[transition-state theory on rev-vdW-DF2//r²SCAN+rVV10 (no better than guessing on published processes)] bare (100)-oriented TiN relative to amorphous Si3N4 with surface group densities of 4.3 nm⁻² for NH2 and 4.3 nm⁻² for NH, initial uptake of RuO4 after the inhibitor pyrrole (100 Pa; a full layer wherever it stays), precursor at 10 Pa (remark: this method missed its lab check on sticking probabilities; first steps on ideal surfaces, not a film's selectivity; one patch of a glass that a learned potential made; the limits are for a further step that takes 1 s or no time; the slab has a lower form; this approach missed its lab check on selectivity; uptake on Si3N4 is rough; uptake on TiN(100) may be too high): lower bound on log10 of the TiN(100):Si3N4 uptake-rate ratio at 350 °C = 7.8, upper bound on log10(r_TiN(100)/r_Si3N4) at 350 °C = 10.1